Simulation summary

1. Sr2CaSiO in P4/mmm: DFT-r2SCAN number of electrons in occupied 3p states per Si atom 4.4, occupied Si 3p band center relative to the Fermi level -1.54 eV, number of electrons in occupied 2p states per O atom 5.4, occupied O 2p band center relative to the Fermi level -4.94 eV
2. Tl2HgPaBr6 in #1: r²SCAN+rVV10 number of electrons in occupied 5f states per Pa atom 1.8, centre of gravity of the occupied Pa 5f states with respect to the top of the valence band -1.26 eV, number of electrons in occupied 4p states per Br atom 5.3, centre of gravity of the occupied Br 4p states with respect to the top of the valence band -3.39 eV
3. NaBaLaH6 in #143: DFT-r2SCAN number of electrons in occupied 5p states per Ba atom 6.0, centre of gravity of the occupied Ba 5p states with respect to the top of the valence band -11.31 eV, number of electrons in occupied 5d states per La atom 2.0, centre of gravity of the occupied La 5d states with respect to the top of the valence band -1.17 eV, number of electrons in occupied 4f states per La atom 0.1, centre of gravity of the occupied La 4f states with respect to the top of the valence band -0.85 eV
4. K2TiOSe2 in C2/m: r²SCAN+rVV10 number of electrons in occupied 4p states per Se atom 5.0, centre of gravity of the occupied Se 4p states with respect to the top of the valence band -0.93 eV
5. BaPt2GeSb in #11: DFT-r2SCAN number of electrons in occupied 4p states per Ge atom 3.0, occupied Ge 4p band center relative to the Fermi level -3.12 eV, number of electrons in occupied 5s states per Sb atom 1.7, occupied Sb 5s band center relative to the Fermi level -9.87 eV, number of electrons in occupied 5p states per Sb atom 3.6, occupied Sb 5p band center relative to the Fermi level -3.70 eV
6. C10H20I2Si2 in #2: r²SCAN+rVV10 number of electrons in occupied 3p states per Si atom 1.9, number of electrons in occupied 2p states per C atom 3.5, number of electrons in occupied 1s states per H atom 0.6, centre of gravity of the occupied H 1s states with respect to the top of the valence band -4.76 eV, number of electrons in occupied 5p states per I atom 5.0, centre of gravity of the occupied I 5p states with respect to the top of the valence band -1.79 eV
7. MgTiO(BO3) in #26: r²SCAN+U number of electrons in occupied 3d states per Ti atom 2.1, centre of gravity of the occupied Ti 3d states with respect to the top of the valence band -3.24 eV, number of electrons in occupied 2p states per B atom 1.0, centre of gravity of the occupied B 2p states with respect to the top of the valence band -7.19 eV, number of electrons in occupied 2p states per O atom 5.1, centre of gravity of the occupied O 2p states with respect to the top of the valence band -5.24 eV
8. BaLaO2Cl in #99: r²SCAN+rVV10 number of electrons in occupied 2p states per O atom 5.0, centre of gravity of the occupied O 2p states with respect to the top of the valence band -0.80 eV, number of electrons in occupied 3p states per Cl atom 5.6, centre of gravity of the occupied Cl 3p states with respect to the top of the valence band -2.72 eV
9. MgCoGeO4 in #74: r²SCAN+U number of electrons in occupied 3d states per Co atom 7.2, centre of gravity of the occupied Co 3d states with respect to the top of the valence band -2.54 eV, number of electrons in occupied 4s states per Ge atom 0.6, centre of gravity of the occupied Ge 4s states with respect to the top of the valence band -8.56 eV, number of electrons in occupied 4p states per Ge atom 0.9, centre of gravity of the occupied Ge 4p states with respect to the top of the valence band -5.78 eV
10. Ca8Rh2Cu in Cm: DFT-r2SCAN number of electrons in occupied 4d states per Rh atom 9.1, occupied Rh 4d band center relative to the Fermi level -1.81 eV, number of electrons in occupied 3d states per Cu atom 9.9, occupied Cu 3d band center relative to the Fermi level -2.77 eV
11. SrMg3Sn2 in #12: DFT-r2SCAN number of electrons in occupied 5s states per Sn atom 1.7, occupied Sn 5s band center relative to the Fermi level -7.33 eV, number of electrons in occupied 5p states per Sn atom 4.3, occupied Sn 5p band center relative to the Fermi level -2.02 eV
12. Pd5In3 in #55: DFT-r2SCAN number of electrons in occupied 4d states per Pd atom 9.4, occupied Pd 4d band center relative to the Fermi level -3.10 eV, number of electrons in occupied 5s states per In atom 1.1, occupied In 5s band center relative to the Fermi level -6.42 eV, number of electrons in occupied 5p states per In atom 2.0, occupied In 5p band center relative to the Fermi level -3.87 eV
13. K3Ce2ThSe6 in #12: r²SCAN+rVV10 number of electrons in occupied 3p states per K atom 6.0, occupied K 3p band center relative to the Fermi level -15.47 eV, number of electrons in occupied 5d states per Ce atom 1.8, number of electrons in occupied 4f states per Ce atom 1.3, occupied Ce 4f band center relative to the Fermi level -0.89 eV, number of electrons in occupied 6d states per Th atom 2.4
14. InSn2 in #12: DFT-r2SCAN number of electrons in occupied 5s states per In atom 1.4, occupied In 5s band center relative to the Fermi level -4.48 eV, number of electrons in occupied 5p states per In atom 1.7, occupied In 5p band center relative to the Fermi level -3.97 eV, number of electrons in occupied 5s states per Sn atom 1.7, occupied Sn 5s band center relative to the Fermi level -6.53 eV
15. Ni2Mn3W(PO4)6 in #1: r²SCAN+U number of electrons in occupied 3p states per P atom 1.0, centre of gravity of the occupied P 3p states with respect to the top of the valence band -6.75 eV, number of electrons in occupied 2p states per O atom 5.0, centre of gravity of the occupied O 2p states with respect to the top of the valence band -4.73 eV
16. BaSr2LaPt in #123: DFT-r2SCAN number of electrons in occupied 5p states per Ba atom 6.0, occupied Ba 5p band center relative to the Fermi level -14.71 eV, number of electrons in occupied 5d states per La atom 2.4, occupied La 5d band center relative to the Fermi level -1.50 eV, number of electrons in occupied 4f states per La atom 0.1, occupied La 4f band center relative to the Fermi level -2.47 eV